Calculated properties

We ran r2SCAN+rVV10 on LiSc3Pt4 [P4/mmm] and found that its shear modulus G is 55 GPa and its modulus of elasticity is 147 GPa.

We ran LDA on HoTiGe [P4/nmm] and found that its crystal density is 8.15 g cm⁻³, its signed distance to the hull of all other phases (positive above) is -16 meV per atom and its density of states at the Fermi level is 0.97 per eV per atom.

We ran r²SCAN on TiNb2O7 [No. 1] and found that its volume is 13.3 Å3/atom.

When Hg3ZnTe4 [No. 121] is calculated with r2SCANh, the calculated minimum direct band gap is 0.46 eV, the crystal density is 7.34 g cm⁻³ and the signed distance to the hull of all other phases (positive above) is 5 meV per atom.

We ran r2SCAN+U on CrMo31O48 [No. 146] and found that its crystal density is 6.59 g cm⁻³ and its signed distance to the hull of all other phases (positive above) is 3 meV per atom.

We ran r²SCAN on KIn5S7 [No. 11] and found that its magnetic moment is 0.00 μ_B/atom.

We ran r²SCAN on ZrTiIr [No. 107] and found that its volume is 17.3 Å3/atom.

We ran r²SCAN on the (301) face of Zr5N2 [No. 15] and found that its E_vac − EF is 3.02 eV.

We ran r²SCAN on Sn7Ge16TaO48 [No. 5] and found that its volume is 13.4 Å3/atom.

We ran r2SCAN+rVV10, against HSE06's band edges on interstitial N in BaBi2O4 [C2/m] and found that its donor level below the CBM is 1.77 eV, its acceptor ionization energy is 2.61 eV and its distance of the deepest charge transition level from the closer band edge is 1.77 eV.

When the (116) face of HoPd2In7 [No. 139] is calculated with r²SCAN, the ΔE_ads of undissociated H2S at the r²SCAN level is -0.61 eV.

When Cd4BeTe5 [No. 160] is calculated with r²SCAN, the ΔEf is -0.49 eV per atom.

We ran r²SCAN on Cu16ZnFe7Sn8Se32 [No. 121] and found that its crystal density is 5.58 g cm⁻³, its signed distance to the hull of all other phases (positive above) is 25 meV per atom, its cohesion energy is 3.55 eV per atom and its density of states at the Fermi level is 0.00 per eV per atom.

When MnNb3S6 [P6322] is calculated with r²SCAN, the crystal density is 4.73 g cm⁻³, the signed distance to the hull of all other phases (positive above) is -17 meV per atom, the cohesion energy is 5.35 eV per atom and the density of states at the Fermi level is 0.33 per eV per atom. As measured, it has a density of 4.78 g/cm³ (X-ray).

We ran r2SCAN+rVV10 on AgTe2 [No. 205] and found that its magnetic moment is 0.00 μ_B/atom.

When Ti2NbC2 [No. 15] is calculated with GGA-PBEsol, the bulk elastic modulus is 198 GPa.